* AlN(0001), with three F for every four top Al atoms, O atom (bonded to C) of intact adsorbed CO, coverage 1.00 per nm²: r2SCAN ΔSCF on r2SCAN+rVV10 geometries (remark: not checked against measurements; the slab has an unscreened polarization field; a bond of the surface opens; less sure, as electrons probably drifted into a level that the hole pulls down) O 1s binding energy minus that of O bonded to C in gaseous CO -1.03 eV, core-hole screening part of the O 1s CLS relative to O bonded to C in an isolated CO molecule -2.53 eV
* GeO2-covered Ge(001), O atom (bonded to 2 Ge at 1.75 to 1.87 Å with an angle of 106°; 2.2 Å from the defect's centre; 2.0 Å into the amorphous GeO2 from the interface) at interstitial H (charge -1; 0.1 Å into the amorphous GeO2 from the interface) in a stack: PBEsol ΔSCF on HSE06 geometries (remark: atoms' shifts narrowly missed their lab check; one small model of the interface; includes a wider rearrangement of the stack; atoms move off their sites) O 1s core-level shift relative to the same atom in the defect-free structure -0.89 eV, initial-state part of the defect-induced O 1s BE shift (same atom, with vs. without the defect) -1.02 eV, screening part of the defect-induced O 1s core-level shift (same atom, with vs. without the defect) 0.13 eV
* NH-terminated TiN(111) (1 ML of NH on the sites of the next N layer), O atom (bonded to C and Hf; accepting an H bond from N; one of 4 alike) of intact adsorbed Hf(OMe)4, adsorption density 1.08 nm⁻²: PBEsol ΔSCF on r2SCAN+rVV10 geometries (remark: not checked against measurements; an idealized termination; the hole is probably overscreened in this small cell) core-level O 1s binding-energy shift (relative to O bonded to C and Hf in gaseous Hf(OMe)4, after adding the adsorbate-free surface's work function) -3.67 eV
* non-crystalline Ga-Zn oxide of metal composition Ga:Zn = 2:1, O atom (neighbours Ga at 1.84 Å (which has 4 O), Zn at 1.92 Å (5 O), Zn at 2.02 Å (4 O), Zn at 2.18 Å (4 O)), quenched sample no. 6, free of defects: r2SCAN ΔSCF (remark: not checked against measurements; a learned potential made the glass) oxygen 1s core-level binding energy minus its mean value in the film without defects -0.29 eV
* non-crystalline In-Ga oxide of metal composition In:Ga = 1:1, O atom (neighbours Ga at 2.01 Å (which has 4 O), In at 2.17 Å (5 O), In at 2.19 Å (6 O), In at 2.22 Å (5 O); 1.63 Å from the defect) at an O vacancy (charge +2; the missing O was bonded to 4 In; nearest metals In at 2.1 Å, In at 2.2 Å, In at 2.2 Å, In at 2.2 Å and Ga at 3.4 Å): LAK ΔSCF on r2SCAN geometries (remark: not checked against measurements; a learned potential made the glass; without the cell's charged background, about 0.2 eV higher per unit of positive charge) oxygen 1s core-level binding energy minus its mean value in the film without defects 0.63 eV
* Ti3AlC(001)/m-HfO2(001)/Ti3AlC(001) MIM structure, O atom (bonded to 2 Hf at 2.01 to 2.02 Å and 1 Ti at 2.11 Å; 2.9 Å from the defect's centre; 2.1 Å into the monoclinic HfO2(001) from the electrode's outer plane) at interstitial B (0.6 Å outside the electrode's outer plane) in a stack: r2SCAN ΔSCF (remark: atoms' shifts narrowly missed their lab check; one small model of the interface; the stack's own moments are left out) O 1s core-level shift relative to the same atom in the defect-free structure -0.26 eV
* amorphous SiO2 on amorphous InGaZnO4 (model 2), O atom (bonded to 2 Si at 1.61 to 1.65 Å with an angle of 142°; 2.7 Å from the defect's centre; 1.0 Å into the amorphous SiO2 from the interface) at an O vacancy with added N (charge 0; spin moment 1 μB; 1.8 Å into the amorphous SiO2 from the interface) in a stack: r2SCAN ΔSCF on HSE06 geometries (remark: atoms' shifts narrowly missed their lab check; one small model of the interface; the mean of any spin-split line; includes this model's interface dipole) O 1s chemical shift from the average binding energy in the bulk-like region of the amorphous InGaZnO4 in the absence of the defect 1.34 eV
* Al2O3/Al0.25Ga0.75N(0001) interface, O atom (bonded to 3 Al at 1.74 to 1.85 Å; 2.9 Å from the defect's centre; 1.3 Å into the amorphous Al2O3 from the interface at the N face (000-1) of Al0.25Ga0.75N) at an N dangling bond (backed by two Ga and one Al) with S in place of the N (charge 0; 0.6 Å into the Al0.25Ga0.75N from the interface at the N face (000-1) of Al0.25Ga0.75N) in a stack: HSE06 ΔSCF (remark: atoms' shifts narrowly missed their lab check; one small model of the interface; the glass has partly ordered) O 1s core-level shift relative to the same atom in the defect-free structure -0.19 eV